## Cr2Ti2C3 (10-11) surface [R-3m, #166], film thickness 12.7 Å
DFT (r2SCAN) results
remark: doubtful
work function: 4.20 eV

## In6Pd [P4/mmm, #123], point defect Ga_In (site 1 of 3), site fraction 1/24
hybrid DFT (HSE06) results
near-Fermi-level density of states (DOS, window half-width ≈ 0.4 eV): 0.403 states/eV per atom